Calculated properties

Calculations on cobalt substituting for silicon (CoSi) in zinc-blende Si0.5Ge0.5 (#216) (an ordered alloy, charge 0, spin 1/2, about C3v symmetry, nucleus: Ge with 1 Co at 2.35 Å and 3 Si at 2.40 Å, 2.35 Å from the atom with the most spin) with r2SCAN on HSE06 geometries (remark: may be spin-contaminated; the isotropic part lacks core polarization) yield an isotropic hyperfine coupling A_iso of the ⁷³Ge nucleus of -33.8 MHz and a ⁷³Ge axial hyperfine parameter b (defined by A∥ = a + 2b) of -3.56 MHz.